Crystal; System; Method; Remark; Result
low-density non-crystalline InGaZnO₄ (mass density 5.24 g/cm³); "Ga atom (bonded to 4 O; 3.39 Å from the defect) at an O vacancy (charge +2; the missing O was bonded to 2 In and 2 Zn; nearest metals In at 2.0 Å, Zn at 2.2 Å, Zn at 2.3 Å, Ga at 3.4 Å and Ga at 3.8 Å)"; LAK on r2SCAN geometries; "such values missed their lab check; a learned potential made the glass; includes a lasting rearrangement of the glass"; nuclear quadrupole coupling constant C_Q of ⁷¹Ga 25.3 MHz
α-cristobalite SiO2(101) with 2.4 OSiMe3 and 2.4 OH per nm²; "C atom (in C2HF3O2; bonded to 2 O and C, and to C of the surface) of reacted CF3COOH (turned into C3H4F3O2 (with CH3 from the slab, on Si)), coverage 0.61 per nm²"; HSE06 ΔSCF on r2SCAN+rVV10 geometries; "not checked against measurements; one of several forms of this termination; other products may be lower"; BE(C 1s) − BE(C 1s, C bonded to 2 O and C in CF₃COOH gas) -2.89 eV